Calculated properties

Crystal; Case; Functional; Remark; Minimum eigenvalue of the elastic dipole tensor P(q = +1), electron chemical potential at the VBM (positive for a defect that expands the host) [eV]; Intermediate principal component of the defect elastic dipole in charge state +1, Fermi energy at the valence-band maximum, positive for a defect that expands the host [eV]; Maximum principal elastic dipole, charge +1, E_F − E_VBM = 0 (positive for expansion) [eV]
4H-silicon carbide; O in an interstitial position, global-minimum configuration found for each charge state; DFT-r2SCAN; not checked against measurements; 6.3; 9.4; 27.7